First-principles data

At the r²SCAN level, Ga₂Ni₉Nb (space group P4/mmm) shows an average Bader volume of Nb of 11.9 Å3, an average Bader volume of Ni of 11.4 Å3 and an average Bader volume of Ga of 11.1 Å3.
According to r²SCAN, Ca5Ir (space group Pnma) has an average Bader volume of Ca of 27.5 Å3 and an average Bader volume of Ir of 66.6 Å3.
According to r²SCAN, TiZnSn (space group Cmmm) has an average Bader volume of Ti of 12.3 Å3, an average Bader volume of Zn of 16.2 Å3 and an average Bader volume of Sn of 24.2 Å3.
According to r²SCAN, Sn (space group P63/mmc) has an average Bader volume of Sn of 27.1 Å3.
According to r2SCAN+rVV10, AlGeI (space group Cmcm) has an average Bader volume of Al of 9.6 Å3, an average Bader volume of Ge of 32.1 Å3 and an average Bader volume of I of 48.9 Å3.
At the r2SCAN+rVV10 level, GdKCs₂I₆ (space group Fm-3m) shows an average Bader volume of Cs of 47.9 Å3, an average Bader volume of K of 19.8 Å3, an average Bader volume of Gd of 17.8 Å3 and an average Bader volume of I of 58.7 Å3.
According to r²SCAN, Ru₂PrB₂ (space group Fddd) has an average Bader volume of Pr of 19.4 Å3, an average Bader volume of Ru of 17.6 Å3 and an average Bader volume of B of 10.0 Å3.
According to r²SCAN, AuCuSe₄ (space group P2/c) has an average Bader volume of Cu of 14.2 Å3, an average Bader volume of Au of 22.1 Å3 and an average Bader volume of Se of 24.1 Å3.
At the r²SCAN level, RhRu₅Ta₂ (space group Pbam) shows an average Bader volume of Ta of 12.2 Å3, an average Bader volume of Ru of 15.2 Å3 and an average Bader volume of Rh of 15.4 Å3.
According to r²SCAN, ZnNbHf (space group Amm2) has an average Bader volume of Hf of 16.4 Å3, an average Bader volume of Nb of 19.1 Å3 and an average Bader volume of Zn of 18.1 Å3.
At the r²SCAN level, InCo₃B (space group Pm-3m) shows an average Bader volume of Co of 11.6 Å3, an average Bader volume of In of 15.4 Å3 and an average Bader volume of B of 7.5 Å3.
According to r²SCAN, Pt₂PdCa₂ (space group C2/c) has an average Bader volume of Ca of 13.4 Å3, an average Bader volume of Pd of 24.0 Å3 and an average Bader volume of Pt of 26.5 Å3.
At the r²SCAN level, Sc3Ru2Ag (space group P4/mmm) shows an average Bader volume of Sc of 10.7 Å3, an average Bader volume of Ru of 23.9 Å3 and an average Bader volume of Ag of 25.2 Å3.
According to r²SCAN, GaFeNd₃S₇ (space group P6₃) has an average Bader volume of Nd of 18.8 Å3, an average Bader volume of Fe of 10.8 Å3, an average Bader volume of Ga of 11.6 Å3 and an average Bader volume of S of 26.5 Å3.
According to r²SCAN, CuPtLaGe₂ (space group P4/nmm) has an average Bader volume of La of 21.3 Å3, an average Bader volume of Pt of 23.2 Å3, an average Bader volume of Cu of 15.4 Å3 and an average Bader volume of Ge of 17.4 Å3.
At the r²SCAN level, AlVGe (space group P3₂12) shows an average Bader volume of V of 12.5 Å3, an average Bader volume of Al of 10.7 Å3 and an average Bader volume of Ge of 20.5 Å3.
At the r²SCAN level, PtFe₃Sc₂ (space group P6₃/mmc) shows an average Bader volume of Sc of 11.1 Å3, an average Bader volume of Fe of 15.4 Å3 and an average Bader volume of Pt of 24.3 Å3.
According to r²SCAN, MnBaO₂Se (space group Cmcm) has an average Bader volume of Ba of 26.0 Å3, an average Bader volume of Mn of 9.1 Å3, an average Bader volume of O of 15.5 Å3 and an average Bader volume of Se of 37.2 Å3.
According to r2SCAN+rVV10, SbSe₂ (space group Cmcm) has an average Bader volume of Sb of 22.0 Å3 and an average Bader volume of Se of 27.6 Å3.
At the r²SCAN level, Ga₃Ge (space group P6₃/mmc) shows an average Bader volume of Ga of 17.5 Å3 and an average Bader volume of Ge of 20.1 Å3.
According to r2SCAN+rVV10, In₂Mg₂Te₅ (space group P-3m1) has an average Bader volume of Mg of 6.8 Å3, an average Bader volume of In of 24.5 Å3 and an average Bader volume of Te of 45.6 Å3.
At the r2SCAN+U level, CsFeF4 (space group P4/nmm) shows an average Bader volume of Cs of 32.8 Å3, an average Bader volume of Fe of 7.2 Å3 and an average Bader volume of F of 14.9 Å3.
At the r²SCAN level, KNO₂ (space group P2₁/c) shows an average Bader volume of K of 20.8 Å3, an average Bader volume of N of 12.9 Å3 and an average Bader volume of O of 17.9 Å3.
At the r2SCAN+U level, MoBaOF₄ (space group Pbcm) shows an average Bader volume of Ba of 23.9 Å3, an average Bader volume of Mo of 10.5 Å3, an average Bader volume of O of 13.6 Å3 and an average Bader volume of F of 14.1 Å3.
At the r²SCAN level, PaRbGeO₅ (space group C2/c) shows an average Bader volume of Rb of 24.8 Å3, an average Bader volume of Pa of 16.1 Å3, an average Bader volume of Ge of 8.4 Å3 and an average Bader volume of O of 17.1 Å3.
At the r2SCAN+rVV10 level, BiBa₂Sb (space group Amm2) shows an average Bader volume of Ba of 31.2 Å3, an average Bader volume of Bi of 50.9 Å3 and an average Bader volume of Sb of 48.9 Å3.
At the r²SCAN level, Co₉CaSi₄ (space group I4/mcm) shows an average Bader volume of Ca of 12.3 Å3, an average Bader volume of Co of 11.9 Å3 and an average Bader volume of Si of 12.5 Å3.
At the r²SCAN level, dehydrated K-natrolite (Al₂K₂Si₃O₁₀) shows an average Bader volume of K of 21.9 Å3, an average Bader volume of Al of 3.5 Å3, an average Bader volume of Si of 2.7 Å3 and an average Bader volume of O of 18.4 Å3.
At the r²SCAN level, BaCl₂·H₂O (space group Pnma) shows an average Bader volume of Ba of 25.5 Å3, an average Bader volume of O of 16.8 Å3, an average Bader volume of H of 2.5 Å3 and an average Bader volume of Cl of 32.8 Å3.
At the r²SCAN level, RbNa2Cu3As2 (space group R-3m) shows an average Bader volume of Rb of 26.7 Å3, an average Bader volume of Na of 10.2 Å3, an average Bader volume of Cu of 18.8 Å3 and an average Bader volume of As of 34.6 Å3.
At the r²SCAN level, Ga₃Ru₄Ti (space group I4/mmm) shows an average Bader volume of Ti of 8.8 Å3, an average Bader volume of Ru of 16.7 Å3 and an average Bader volume of Ga of 11.2 Å3.
According to r²SCAN, SrPt2Al5 (space group Immm) has an average Bader volume of Sr of 18.9 Å3, an average Bader volume of Pt of 39.2 Å3 and an average Bader volume of Al of 11.0 Å3.